## a-InZnO (In:Zn = 2:1), O atom (neighbours Zn at 2.10 Å (which has 4 O), In at 2.11 Å (4 O), In at 2.11 Å (6 O), In at 2.32 Å (6 O); 2.59 Å from the defect) at interstitial H (charge -1; as H on metal; nearest metals Zn at 1.9 Å, In at 2.0 Å, Zn at 2.1 Å, Zn at 2.8 Å and In at 3.3 Å)
HSE06 on r²SCAN geometries results
remark: such values missed their lab check; a learned potential made the glass; usually not the lowest form at this charge
quadrupole coupling C_Q of ¹⁷O: 2.57 MHz
field-gradient asymmetry η: 0.60

## amorphous In-Ga-Zn oxide (In:Ga:Zn = 2:3:1), O atom (bonded to 1 In, 1 Ga and 1 Zn; 3.65 Å from the defect) at interstitial H (charge +1; as a hydroxyl; nearest metals Zn at 2.5 Å, In at 2.7 Å, Zn at 2.7 Å, In at 2.8 Å and Ga at 3.1 Å)
LAK on r²SCAN geometries results
remark: such values missed their lab check; a learned potential made the glass; includes a lasting rearrangement of the glass
quadrupole coupling C_Q of ¹⁷O: 4.24 MHz

## In2O3 in the amorphous state, O atom (bonded to 3 In; 2.57 Å from the defect) at interstitial H (charge -1; as H on metal; nearest metals In at 1.9 Å, In at 2.0 Å, In at 2.8 Å, In at 3.0 Å and In at 3.3 Å)
r²SCAN results
remark: such values missed their lab check; a learned potential made the glass; usually not the lowest form at this charge
quadrupole coupling C_Q of ¹⁷O: 4.03 MHz
field-gradient asymmetry η: 0.80

## amorphous indium gallium zinc oxide with an atomic ratio of In:Ga:Zn = 3:2:1, O atom (bonded to 2 In and 2 Ga; 3.96 Å from the defect) at an O vacancy holding one H (charge -1; as H on metal; the missing O was bonded to 2 In and 1 Ga; nearest metals In at 1.9 Å, In at 2.1 Å, Ga at 2.4 Å, Ga at 3.3 Å and Ga at 3.4 Å)
HSE06 on r²SCAN geometries results
remark: such values missed their lab check; a learned potential made the glass; it may ionize in a larger cell; metals trap two of the electrons, and in HSE06 such forms are almost never as stable as charge +1
quadrupole coupling C_Q of ¹⁷O: 2.30 MHz

## a-GaZnO (Ga:Zn = 2:1), O atom (bonded to 3 Ga; 2.67 Å from the defect) at interstitial H (charge -1; as a hydroxyl; nearest metals Ga at 2.2 Å, Ga at 2.2 Å, Zn at 2.4 Å, Ga at 2.9 Å and Ga at 3.1 Å)
LAK on r²SCAN geometries results
remark: such values missed their lab check; a learned potential made the glass; metals trap two of the electrons
quadrupole coupling C_Q of ¹⁷O: 5.33 MHz

## amorphous indium gallium zinc oxide with an atomic ratio of In:Ga:Zn = 3:1:1, O atom (neighbours Zn at 1.90 Å (which has 4 O), Zn at 1.91 Å (5 O), In at 2.01 Å (4 O); 1.8 Å from the defect) at an O vacancy with one H 4.0 Å away (charge -1; as H on metal; the missing O was bonded to 2 In and 2 Zn; the metals nearest to the vacant site are Ga at 1.6 Å, In at 1.6 Å, Zn at 2.1 Å, Ga at 3.2 Å and Zn at 3.4 Å)
r²SCAN results
remark: such values missed their lab check; a learned potential made the glass; it may ionize in a larger cell; metals trap two of the electrons, and in HSE06 such forms are almost never as stable as charge +1
quadrupole coupling C_Q of ¹⁷O: 5.26 MHz
field-gradient asymmetry η: 0.15

## a-GaZnO (Ga:Zn = 1:1), O atom (bonded to 2 Ga and 2 Zn; to 1 Ga and 2 Zn without the defect; 3.19 Å from the defect) at an O vacancy with one H 2.5 Å away (charge -1; as H on metal; the missing O was bonded to 1 Ga and 2 Zn; the metals nearest to the vacant site are Ga at 1.6 Å, Zn at 1.7 Å, Zn at 2.2 Å, Ga at 2.9 Å and Ga at 3.3 Å)
LAK on r²SCAN geometries results
remark: such values missed their lab check; a learned potential made the glass; metals trap two of the electrons
quadrupole coupling C_Q of ¹⁷O: -2.87 MHz

## amorphous indium gallium zinc oxide with an atomic ratio of In:Ga:Zn = 2:1:3, O atom (bonded to 2 In and 1 Zn; 3.71 Å from the defect) at an O vacancy holding one H (charge -1; as H on metal; the missing O was bonded to 2 In and 2 Zn; nearest metals In at 1.4 Å, In at 2.3 Å, Zn at 2.4 Å, Zn at 3.1 Å and Zn at 3.1 Å)
r²SCAN results
remark: such values missed their lab check; a learned potential made the glass; it may ionize in a larger cell; metals trap two of the electrons, and in HSE06 such forms are almost never as stable as charge +1
quadrupole coupling C_Q of ¹⁷O: 4.97 MHz
field-gradient asymmetry η: 0.11

## amorphous In-Ga oxide (In:Ga = 1:1), O atom (of a hydroxyl; neighbours Ga at 1.91 Å (which has 5 O), Ga at 1.99 Å (5 O); H at 0.989 Å; 0.99 Å from the defect) at interstitial H (charge -1; as a hydroxyl; nearest metals In at 2.4 Å, Ga at 2.4 Å, Ga at 2.5 Å, Ga at 2.8 Å and Ga at 3.1 Å)
LAK on r²SCAN geometries results
remark: such values missed their lab check; a learned potential made the glass; it may ionize in a larger cell; metals trap two of the electrons, and in HSE06 such forms are almost never as stable as charge +1
quadrupole coupling C_Q of ¹⁷O: -6.45 MHz
field-gradient asymmetry η: 0.21

## a-InGaO (In:Ga = 1:2), O atom (bonded to 2 In and 2 Ga; to 1 In and 2 Ga without the defect; 2.00 Å from the defect) at an O vacancy with one H 3.6 Å away (charge -1; as H on metal; the missing O was bonded to 1 In and 2 Ga; the metals nearest to the vacant site are In at 1.5 Å, Ga at 1.7 Å, In at 2.5 Å, Ga at 3.0 Å and Ga at 3.3 Å)
r²SCAN results
remark: such values missed their lab check; a learned potential made the glass; metals trap two of the electrons, and in HSE06 such forms are almost never as stable as charge +1
quadrupole coupling C_Q of ¹⁷O: -2.92 MHz
field-gradient asymmetry η: 0.84

## amorphous Ga2O3, O atom (neighbours Ga at 1.78 Å (which has 4 O), Ga at 1.82 Å (4 O); 2.41 Å from the defect) at interstitial H (charge -1; as H on metal; nearest metals Ga at 1.6 Å, Ga at 1.8 Å, Ga at 2.8 Å, Ga at 2.9 Å and Ga at 3.0 Å)
r²SCAN results
remark: such values missed their lab check; a learned potential made the glass; usually not the lowest form at this charge
quadrupole coupling C_Q of ¹⁷O: -5.93 MHz
field-gradient asymmetry η: 0.61

## amorphous In-Ga-Zn oxide (In:Ga:Zn = 1:4:1), O atom (bonded to 3 Ga; 3.54 Å from the defect) at an O vacancy (charge 0; the missing O was bonded to 3 Ga; nearest metals Ga at 1.2 Å, Ga at 1.7 Å, Ga at 3.0 Å, Zn at 3.1 Å and Ga at 3.5 Å)
r²SCAN results
remark: such values missed their lab check; a learned potential made the glass
quadrupole coupling C_Q of ¹⁷O: 5.31 MHz
field-gradient asymmetry η: 0.64

## a-GaZnO (Ga:Zn = 5:1), O atom (bonded to 2 Ga and 1 Zn; 3.21 Å from the defect) at an O vacancy holding two H (charge 0; as two H on metals; the missing O was bonded to 3 Ga; nearest metals Ga at 1.9 Å, Ga at 2.1 Å, Ga at 2.6 Å, Ga at 3.0 Å and Ga at 3.4 Å)
r²SCAN results
remark: such values missed their lab check; a learned potential made the glass
quadrupole coupling C_Q of ¹⁷O: 5.31 MHz
field-gradient asymmetry η: 0.47

## a-InGaO (In:Ga = 2:1), O atom (bonded to 3 In and 1 Ga at 1.93 to 2.36 Å), quenched, defect-free, sample ID 5
r²SCAN with semicore states results
remark: such values missed their lab check; a learned potential made the glass
quadrupole coupling C_Q of ¹⁷O: -3.14 MHz

## a-InGaO (In:Ga = 3:1), O atom (bonded to 2 In and 1 Ga; 3.97 Å from the defect) at interstitial H (charge -1; as H on metal; nearest metals In at 1.9 Å, In at 1.9 Å, In at 2.4 Å, In at 3.1 Å and In at 3.2 Å)
r²SCAN results
remark: such values missed their lab check; a learned potential made the glass; usually not the lowest form at this charge
quadrupole coupling C_Q of ¹⁷O: -3.11 MHz
field-gradient asymmetry η: 0.88

## amorphous InGaZnO4 of low density (5.53 g/cm³), O atom (bonded to 2 Ga and 2 Zn; 3.04 Å from the defect) at interstitial H (charge +1; as a hydroxyl; nearest metals Zn at 2.4 Å, Ga at 2.7 Å, Zn at 2.8 Å, Ga at 2.8 Å and Zn at 2.9 Å)
LAK on r²SCAN geometries results
remark: such values missed their lab check; a learned potential made the glass
quadrupole coupling C_Q of ¹⁷O: -3.92 MHz

## amorphous indium gallium zinc oxide with an atomic ratio of In:Ga:Zn = 2:1:2, O atom (bonded to 2 Ga and 1 Zn; 2.12 Å from the defect) at an O vacancy holding two H (charge +2; as one H on metal and a hydroxyl; the missing O was bonded to 2 In and 1 Zn; nearest metals In at 1.8 Å, Zn at 2.5 Å, Zn at 2.7 Å, In at 2.8 Å and Zn at 3.2 Å)
HSE06 on r²SCAN geometries results
remark: such values missed their lab check; a learned potential made the glass; the structure isn't a minimum in HSE06; includes a lasting rearrangement of the glass
quadrupole coupling C_Q of ¹⁷O: 4.72 MHz

## amorphous Ga-Zn oxide (Ga:Zn = 1:2), O atom (bonded to 3 Ga; 3.35 Å from the defect) at an O vacancy holding two H (charge +2; as one H on metal and a hydroxyl; the missing O was bonded to 1 Ga and 3 Zn; nearest metals Zn at 1.7 Å, Zn at 2.0 Å, Zn at 2.9 Å, Ga at 3.0 Å and Zn at 3.1 Å)
HSE06 on r²SCAN geometries results
remark: such values missed their lab check; a learned potential made the glass; includes a lasting rearrangement of the glass
quadrupole coupling C_Q of ¹⁷O: 6.29 MHz

## a-InGaO (In:Ga = 1:5), O atom (bonded to 1 In and 2 Ga at 1.84 to 2.10 Å), quenched, defect-free, sample ID 6
LAK on r²SCAN geometries results
remark: such values missed their lab check; a learned potential made the glass
quadrupole coupling C_Q of ¹⁷O: 4.73 MHz

## amorphous indium gallium zinc oxide with an atomic ratio of In:Ga:Zn = 1:1:4, O atom (bonded to 2 In and 2 Zn at 1.97 to 2.27 Å), quenched, defect-free, sample ID 6
LAK on r²SCAN geometries results
remark: such values missed their lab check; a learned potential made the glass
quadrupole coupling C_Q of ¹⁷O: -2.10 MHz

## a-InZnO (In:Zn = 1:3), O atom (bonded to 1 In and 3 Zn; 3.64 Å from the defect) at an O vacancy (charge +2; the missing O was bonded to 1 In and 3 Zn; nearest metals Zn at 2.1 Å, Zn at 2.1 Å, In at 2.5 Å, Zn at 2.8 Å and In at 3.3 Å)
HSE06 on r²SCAN geometries results
remark: such values missed their lab check; a learned potential made the glass
quadrupole coupling C_Q of ¹⁷O: -2.83 MHz

## a-InZnO (In:Zn = 1:2), O atom (bonded to 2 In and 2 Zn; 3.36 Å from the defect) at interstitial H (charge +1; as a hydroxyl; nearest metals Zn at 2.5 Å, Zn at 2.5 Å, Zn at 2.7 Å, Zn at 2.7 Å and In at 2.8 Å)
HSE06 on r²SCAN geometries results
remark: such values missed their lab check; a learned potential made the glass
quadrupole coupling C_Q of ¹⁷O: 3.55 MHz

## amorphous indium gallium zinc oxide with an atomic ratio of In:Ga:Zn = 10:1:1, O atom (bonded to 4 In and 1 Zn; to 3 In without the defect; 3.55 Å from the defect) at an O vacancy holding one H (charge -1; as H on metal; the missing O was bonded to 2 In and 1 Ga; nearest metals In at 1.6 Å, In at 2.1 Å, Ga at 2.4 Å, Zn at 3.6 Å and In at 3.9 Å)
HSE06 on r²SCAN geometries results
remark: such values missed their lab check; a learned potential made the glass; it may ionize in a larger cell; metals trap two of the electrons, and in HSE06 such forms are almost never as stable as charge +1
quadrupole coupling C_Q of ¹⁷O: 4.20 MHz

## a-InZnO (In:Zn = 5:1), O atom (bonded to 3 In and 1 Zn; 3.69 Å from the defect) at interstitial H (charge -1; as H on metal; nearest metals In at 1.8 Å, In at 1.9 Å, In at 3.0 Å, In at 3.5 Å and Zn at 3.6 Å)
HSE06 on r²SCAN geometries results
remark: such values missed their lab check; a learned potential made the glass; usually not the lowest form at this charge
quadrupole coupling C_Q of ¹⁷O: -2.00 MHz